compound  space group  method  enthalpy of formation [eV atom⁻¹]
RbGd2F7  P4/mbm  PBE  -3.78
Cs3Cu2O3  #139  r2SCAN  -1.07
Mn3GeO6  #146  PBE  -1.57
Fe2Ir  #141  r2SCAN  -0.07